α-cristobalite SiO2(101) surface with 4.9 single silanol groups per nm², band of the Si-O stretch of OH bonded to Si (the lower in wavenumber of 2 such; one mode per cell) at the reacting site after the step O-SiMe3* + SiH(NMe2)3 → O-SiH(NMe2)2* + SiMe3(NMe2) (earlier: SiMe3(NMe2) binds at O-H and loses NMe2 as HNMe2), 1.6 nm² cell by GGA-PBEsol (remark: not checked against measurements; the product may have lower forms) => IR intensity per cell with the field normal to the surface 33 km/mol
amorphous InGaZnO4 with a surface OH density of 6.9 nm⁻², band of the bend of OH bonded to Ga (the lower in wavenumber of 2 such; one mode per cell) at the reacting site before the step O-HfCl3* + H2O → O-HfCl2(OH)* + HCl (earlier: HfCl4 binds at O-H and loses Cl as HCl), 1.2 nm² cell by r²SCAN+rVV10 (remark: not checked against measurements; one small patch, and a learned potential made the glass; other bonds also changed, which the equation doesn't show) => IR intensity per cell with the field normal to the surface 15 km/mol
amorphous Si3N4 with surface NH2 (4.3 nm⁻²) and NH (4.3 nm⁻²), band of the bend of NH bonded to Hf and two Si (the lower in wavenumber of 2 such; one mode per cell) at the reacting site after the step N-H* + Hf(NMe2)4 → N-Hf(NMe2)3* + HNMe2, 1.2 nm² cell by rev-vdW-DF2 (remark: not checked against measurements; one small patch, and a learned potential made the glass; the product may have lower forms) => IR intensity per cell with the field normal to the surface 71 km/mol
otherwise hydrogen-terminated Si(110) surface, band of the bend of SiH bonded to three Si (8 modes per cell) at the reacting site after the step SiCl4(g) → SiCl3* + Cl* (at two bonded surface atoms (bare Si and bare Si)), 1.3 nm² cell by rev-vdW-DF2 (remark: not checked against measurements; the product may have lower forms) => IR intensity per cell with the field normal to the surface 4.1 km/mol
bare molybdenum (110) substrate, band of the skeletal bend at C bonded to two C, Mo and N (mixed with the Mo-C stretch of C bonded to two C, Mo and N; the highest in wavenumber of 3 such; one mode per cell) at the reacting site after the step aniline → NHPh* + H* (aniline dissociates at a bond to H), 1.1 nm² cell by GGA-PBEsol (remark: not checked against measurements; the product may have lower forms) => IR intensity per cell with the field normal to the surface 0.2 km/mol
hydroxylated α-Al2O3(0001) slab bearing 15.3 bridging OH per square nanometer of surface, band of the C-O stretch of CO bonded to Ru (the lower in wavenumber of 2 such; one mode per cell) at the reacting site after the step Ru(dmbd)(CO)3 → Ru(dmbd)(CO)2* + CO (dmbd = 2,3-dimethylbutadiene), 1.4 nm² cell by r²SCAN+rVV10 (remark: not checked against measurements; the product may have lower forms) => IR intensity per cell with the field normal to the surface 0.0 km/mol